DFT results

isolated Ar⁰–Sb⁰ atom pair, lowest electronic state found, classical scattering by the repulsive part of the potential, Sb striking Ar at rest, by laboratory energy by scalar-relativistic r2SCAN (remark: not checked against measurements) → nuclear stopping cross section (at 405 eV) 709 eV Å², nuclear stopping cross section (at 1214 eV) 1240 eV Å², nuclear stopping cross section (at 4048 eV) 2110 eV Å², nuclear stopping cross section (at 12144 eV) 3080 eV Å²
(Ca, V) co-doped layered hexagonal AlN with 4.17% Ca and 2.08% V on the cation sites, layers held flat, stress-free, one quasi-random Al45Ca2VN48 cell by DFT-PBEsol (remark: not checked against measurements) → lattice constant a 3.330 Å, lattice constant c 4.179 Å
Al$_{2}$O$_{3}$-on-Al$_{0.25}$Ga$_{0.75}$N heterostructure with (0001) substrate orientation, Al atom (bonded to 4 O at 1.74 to 1.86 Å; 2.3 Å from the defect's centre; 4.1 Å into the amorphous Al2O3 from the interface at the N face (000-1) of Al0.25Ga0.75N) at an O vacancy (charge 0; 3.2 Å into the amorphous Al2O3 from the interface at the N face (000-1) of Al0.25Ga0.75N) in a stack by HSE06 ΔSCF (remark: atoms' shifts narrowly missed their lab check; one small model of the interface; the glass has partly ordered; the frozen core made Al's shifts 12% off in test molecules) → core-level Al 2p binding-energy shift (relative to the same atom without the defect) -0.46 eV
pristine Cu(111), reaction C5H7O2* + NH3 → Hacac + NH2* at a full inhibitor layer of acetylacetone (enol) (bound by Hacac → C5H7O2* + ½ H2; 2.7 per nm²), 1.48 nm² cell, gas at 10 Pa by transition-state theory on rev-vdW-DF2//r2SCAN+rVV10 (remark: r2SCAN+rVV10 missed its lab check on layers' densities and losses; includes a rearrangement of the surface; other bonds change too) → Arrhenius activation energy of the reaction from the adsorbed state (250 °C) 0.71 eV, log10 of the rate constant of the reaction from the adsorbed state in s⁻¹ (250 °C) 6.2
P in place of N at the 180° domain wall on (10-10) in wurtzite AlN, the zigzag inversion boundary IDB*, charge 0, one defect per 93 Å² of wall, wall moving held flat by HSE06 on r2SCAN+rVV10 geometries (remark: not checked against measurements) → barrier for the wall to step through the defect (easier direction) 3.268 eV, barrier for the wall to step through the defect (harder direction) 3.293 eV, highest overall climb for the wall to pass the defect (easier direction) 3.411 eV, highest overall climb for the wall to pass the defect (harder direction) 3.441 eV, barrier for the same area of wall without the defect 3.071 eV
Si, Zn$_{Si}$–Fe$_{i}$ complex, charge -1, spin 3/2, about C3v symmetry, nucleus: Si with 4 Si at 2.35 to 2.36 Å, 4.61 Å from the atom with the most spin, mean of 3 alike by DD-PBE0 on HSE06 geometries → net spin on the atom (in its Voronoi cell) 0.005 electrons
α-Al$_{2}$O$_{3}$, N$_{O}$–N$_{O}$ complex, charge -1, spin 1/2, about C1 symmetry, nucleus: Al with 5 O at 1.87 to 1.98 Å and 1 N at 1.99 Å, 4.58 Å from the atom with the most spin by hybrid DFT (HSE06) → quadrupole coupling eQVzz/h of ²⁷Al -2.68 MHz, field-gradient asymmetry η 0.53, net spin on the atom (in its Voronoi cell) 0.027 electrons, net s spin on the atom (in its PAW sphere) 0.006 electrons, net p spin on the atom (in its PAW sphere) 0.012 electrons, net d spin on the atom (in its PAW sphere) 0.006 electrons
non-crystalline In$_{2}$O$_{3}$, In atom (bonded to 5 O; 2.85 Å from the defect) at an O vacancy (charge +2; the missing O was bonded to 4 In; nearest metals In at 2.2 Å, In at 2.5 Å, In at 2.9 Å, In at 3.0 Å and In at 3.6 Å) by DFT (r2SCAN) (remark: such values missed their lab check, which had only other elements; a learned potential made the glass) → quadrupole coupling C_Q of ¹¹⁵In 299 MHz, field-gradient asymmetry η 0.37
gaseous AlCl(OH), name: chloro(hydroxo)aluminium by binary-encounter-Bethe (BEB) theory on Hartree-Fock orbitals with an ωB97M-V threshold (remark: not checked against measurements) → electron-impact ionization rate coefficient (Maxwellian electrons, kT = 2 eV) 3.1e-16 m³/s, electron-impact ionization rate coefficient (Maxwellian electrons, kT = 3 eV) 2.1e-15 m³/s, electron-impact ionization rate coefficient (Maxwellian electrons, kT = 5 eV) 1.2e-14 m³/s, electron-impact ionization rate coefficient (Maxwellian electrons, kT = 10 eV) 5.8e-14 m³/s
amorphous phase of In-Ga-Zn-O with 3:1:2 cation stoichiometry, In atom (bonded to 5 O; to 6 O without the defect; 2.52 Å from the defect) at an O vacancy (charge 0; the missing O was bonded to 2 In and 2 Zn; nearest metals Zn at 1.7 Å, In at 2.0 Å, Zn at 2.3 Å, In at 2.5 Å and In at 3.2 Å) by HSE06 on r2SCAN geometries (remark: such values missed their lab check, which had only other elements; a learned potential made the glass; it may ionize in a larger cell; the sign means little, as η is near 1) → quadrupole coupling C_Q of ¹¹⁵In 200 MHz
the reaction MoO(NH3)(OH)* → MoO(NH2)(OH)* + H* on Mo/N-terminated β-Mo2N(001) by harmonic transition-state theory on RPBE//rev-vdW-DF2 (remark: the barrier may be too low, as DFT didn't follow the whole path) → log10 of the forward rate constant in s⁻¹ (200 °C) 1.8, log10 of the forward rate constant in s⁻¹ (300 °C) 3.6, log10 of the forward rate constant in s⁻¹ (400 °C) 4.9, log10 of the backward rate constant in s⁻¹ (300 °C, per site at unit coverages) 3.0
gas-phase decomposition of the Lu(OH)$_{2}$⁻ anion to OH⁻ and neutral Lu(OH) by ωB97M-V//ωB97X-D3(BJ) (remark: not checked against measurements) → dissociation energy at 0 K 3.60 eV